Within r²SCAN+rVV10, perovskite (SrHfO$_{3}$)_8 containing 1 Hf-site Y and 1 O-site F (lowest arrangement found, stress-free, space group P1, pseudocubic axes a ≤ b ≤ c) (remark: this method missed its lab check) is found to have a soft-mode frequency along a of 128 cm-1, a soft-mode frequency along b of 206 cm-1, a soft-mode frequency along c of 137 cm-1, a soft-mode share of the ionic permittivity along a of 0.16, a soft-mode share of the ionic permittivity along b of 0.09 and a soft-mode share of the ionic permittivity along c of 0.13. TiO$_{2}$ (rutile phase, 8-f.u. supercell, 1 Ti replaced with Ge) (stress-free, space group C2/m, the ideal rutile cell's axes a ≤ b) was studied in r²SCAN+rVV10 (remark: this method missed its lab check; undoped rutile TiO2 comes out much too soft), where its soft-mode frequency along a equals 80 cm-1, its soft-mode frequency along b equals 80 cm-1, its soft-mode frequency along c equals 108 cm-1, its soft-mode share of the ionic permittivity along a equals 0.22, its soft-mode share of the ionic permittivity along b equals 0.22 and its soft-mode share of the ionic permittivity along c equals 0.45. Within DFT-LDA, the Ruddlesden-Popper phase Sr$_{3}$Ti$_{2}$O$_{7}$ ((001) film at +0.5% biaxial strain, space group I4/mmm, the ideal Ruddlesden-Popper cell's axes a ≤ b) (remark: the same calculation in r2SCAN+rVV10 missed its lab check; r2SCAN+rVV10 missed a lab check of how strain shifts anatase's soft mode) is found to have a soft-mode frequency along a of 88 cm-1, a soft-mode frequency along b of 88 cm-1, a soft-mode frequency along c of 201 cm-1, a soft-mode share of the ionic permittivity along a of 0.31, a soft-mode share of the ionic permittivity along b of 0.31 and a soft-mode share of the ionic permittivity along c of 0.31. (Y, Ta) co-doped rutile TiO$_{2}$ with 1 Y and 1 Ta on Ti sites in 8 formula units (lowest arrangement found, stress-free, space group Cm, the ideal rutile cell's axes a ≤ b) was studied in DFT (PBEsol) (remark: the same calculation in r2SCAN+rVV10 missed its lab check; the cell is polar, so this may be a frozen ferroelectric's response; undoped rutile TiO2 comes out much too soft), where its soft-mode frequency along a equals 24 cm-1, its soft-mode frequency along b equals 24 cm-1, its soft-mode frequency along c equals 86 cm-1, its soft-mode share of the ionic permittivity along a equals 0.53, its soft-mode share of the ionic permittivity along b equals 0.53 and its soft-mode share of the ionic permittivity along c equals 0.47. perovskite SrTiO$_{3}$ with 1 Mg and 2 Ta both substituting for Ti per 8 formula units (lowest arrangement found, stress-free, space group P1, pseudocubic axes a ≤ b ≤ c) was studied in DFT (PBEsol) (remark: the same calculation in r2SCAN+rVV10 missed its lab check; the cell is polar, so this may be a frozen ferroelectric's response; its symmetry isn't settled; omits the quantum motion that keeps real SrTiO3 non-polar), where its soft-mode frequency along a equals 72 cm-1, its soft-mode frequency along b equals 72 cm-1, its soft-mode frequency along c equals 126 cm-1, its soft-mode share of the ionic permittivity along a equals 0.48, its soft-mode share of the ionic permittivity along b equals 0.37 and its soft-mode share of the ionic permittivity along c equals 0.22. Within r²SCAN+rVV10, rutile TiO$_{2}$ with 2 Ti replaced by Al and 1 oxygen vacancy in a supercell of 8 formula units (lowest arrangement found, (001) film at +2% biaxial strain, space group Cm, the ideal rutile cell's axes a ≤ b) (remark: this method missed its lab check; r2SCAN+rVV10 missed a lab check of how strain shifts anatase's soft mode; undoped rutile TiO2 comes out much too soft) is found to have a soft-mode frequency along a of 268 cm-1, a soft-mode frequency along b of 268 cm-1, a soft-mode frequency along c of 134 cm-1, a soft-mode share of the ionic permittivity along a of 0.16, a soft-mode share of the ionic permittivity along b of 0.16 and a soft-mode share of the ionic permittivity along c of 0.48. perovskite BaTiO3 with 1 Si for Ti in 8 formula units (stress-free, space group Cm, pseudocubic axes a ≤ b ≤ c) was studied in DFT (PBEsol) (remark: the same calculation in r2SCAN+rVV10 missed its lab check; functionals give different space groups; the cell is polar, so this may be a frozen ferroelectric's response), where its soft-mode frequency along a equals 119 cm-1, its soft-mode frequency along b equals 119 cm-1, its soft-mode frequency along c equals 170 cm-1, its soft-mode share of the ionic permittivity along a equals 0.34, its soft-mode share of the ionic permittivity along b equals 0.34 and its soft-mode share of the ionic permittivity along c equals 0.27. Ruddlesden-Popper Sr2TiO4 with 1 Zr for Ti in 4 formula units (stress-free, space group P4/m, the ideal Ruddlesden-Popper cell's axes a ≤ b) was studied in DFT-LDA (remark: the same calculation in r2SCAN+rVV10 missed its lab check), where its soft-mode frequency along a equals 110 cm-1, its soft-mode frequency along b equals 110 cm-1, its soft-mode frequency along c equals 224 cm-1, its soft-mode share of the ionic permittivity along a equals 0.59, its soft-mode share of the ionic permittivity along b equals 0.59 and its soft-mode share of the ionic permittivity along c equals 0.22. CaHfO$_{3}$ perovskite ((110) film at +2% biaxial strain, space group Pnma, pseudocubic axes a ≤ b) was studied in r²SCAN+rVV10 (remark: this method missed its lab check; r2SCAN+rVV10 missed a lab check of how strain shifts anatase's soft mode), where its soft-mode frequency along a equals 184 cm-1, its soft-mode frequency along b equals 184 cm-1, its soft-mode frequency along c equals 88 cm-1, its soft-mode share of the ionic permittivity along a equals 0.16, its soft-mode share of the ionic permittivity along b equals 0.16 and its soft-mode share of the ionic permittivity along c equals 0.33. Within DFT-LDA, perovskite BaTiO3 with 1 Mg for Ti and 2 Ta for Ti in 8 formula units (lowest arrangement found, stress-free, space group Cm, pseudocubic axes a ≤ b ≤ c) (remark: the same calculation in r2SCAN+rVV10 missed its lab check; the cell is polar, so this may be a frozen ferroelectric's response) is found to have a soft-mode frequency along a of 136 cm-1, a soft-mode frequency along b of 136 cm-1, a soft-mode frequency along c of 122 cm-1, a soft-mode share of the ionic permittivity along a of 0.13, a soft-mode share of the ionic permittivity along b of 0.13 and a soft-mode share of the ionic permittivity along c of 0.33. Within DFT (PBEsol), a (001) MgO/BeO superlattice in the rock-salt structure (7 and 1 cation planes in turn, stress-free, space group P21, pseudocubic axes a ≤ b) (remark: the same calculation in r2SCAN+rVV10 missed its lab check; functionals give different space groups) is found to have a soft-mode frequency along a of 386 cm-1, a soft-mode frequency along b of 383 cm-1, a soft-mode frequency along c of 246 cm-1, a soft-mode share of the ionic permittivity along a of 0.71, a soft-mode share of the ionic permittivity along b of 0.68 and a soft-mode share of the ionic permittivity along c of 0.30. rutile TiO$_{2}$ with 2 Ti replaced by Al and 1 oxygen vacancy in a supercell of 16 formula units (lowest arrangement found, (100) film at -2% biaxial strain, space group Cm, the ideal rutile cell's axes) was studied in r²SCAN+rVV10 (remark: this method missed its lab check; the rutile cell can't hold a distortion that may lower it; r2SCAN+rVV10 missed a lab check of how strain shifts anatase's soft mode; undoped rutile TiO2 comes out much too soft), where its soft-mode frequency along a equals 90 cm-1, its soft-mode frequency along b equals 90 cm-1, its soft-mode frequency along c equals 88 cm-1, its soft-mode share of the ionic permittivity along a equals 0.41, its soft-mode share of the ionic permittivity along b equals 0.34 and its soft-mode share of the ionic permittivity along c equals 0.29. Within DFT-LDA, a rutile-type TiO$_{2}$–HfO$_{2}$ superlattice with (100) interfaces (3 and 3 cation planes in turn, stress-free, space group P2, the ideal rutile cell's axes) (remark: the same calculation in r2SCAN+rVV10 missed its lab check; the cell is polar, so this may be a frozen ferroelectric's response; undoped rutile TiO2 comes out much too soft) is found to have a soft-mode frequency along a of 210 cm-1, a soft-mode frequency along b of 188 cm-1, a soft-mode frequency along c of 240 cm-1, a soft-mode share of the ionic permittivity along a of 0.42, a soft-mode share of the ionic permittivity along b of 0.63 and a soft-mode share of the ionic permittivity along c of 0.11. Within r²SCAN+rVV10, (Pb, Ta) co-doped rutile TiO$_{2}$ with 1 Pb and 2 Ta on Ti sites in 8 formula units (lowest arrangement found, stress-free, space group Cm, the ideal rutile cell's axes a ≤ b) (remark: this method missed its lab check; the cell is polar, so this may be a frozen ferroelectric's response; undoped rutile TiO2 comes out much too soft) is found to have a soft-mode frequency along a of 208 cm-1, a soft-mode frequency along b of 208 cm-1, a soft-mode frequency along c of 97 cm-1, a soft-mode share of the ionic permittivity along a of 0.33, a soft-mode share of the ionic permittivity along b of 0.33 and a soft-mode share of the ionic permittivity along c of 0.10. Within DFT (PBEsol), perovskite-type SrTiO$_{3}$ in which hafnium replaces 2 of the titanium atoms in 8 formula units (one quasi-random cell, stress-free, space group Cc, pseudocubic axes a ≤ b ≤ c) (remark: the same calculation in r2SCAN+rVV10 missed its lab check; functionals give different space groups; the cell is polar, so this may be a frozen ferroelectric's response; omits the quantum motion that keeps real SrTiO3 non-polar) is found to have a soft-mode frequency along a of 42 cm-1, a soft-mode frequency along b of 42 cm-1, a soft-mode frequency along c of 139 cm-1, a soft-mode share of the ionic permittivity along a of 0.28, a soft-mode share of the ionic permittivity along b of 0.28 and a soft-mode share of the ionic permittivity along c of 0.25. Within DFT (PBEsol), perovskite SrHfO$_{3}$ with 1 Y and 1 Nb both substituting for Hf per 8 formula units (lowest arrangement found, stress-free, space group P-1, pseudocubic axes a ≤ b ≤ c) (remark: the same calculation in r2SCAN+rVV10 missed its lab check) is found to have a soft-mode frequency along a of 76 cm-1, a soft-mode frequency along b of 80 cm-1, a soft-mode frequency along c of 138 cm-1, a soft-mode share of the ionic permittivity along a of 0.10, a soft-mode share of the ionic permittivity along b of 0.22 and a soft-mode share of the ionic permittivity along c of 0.15.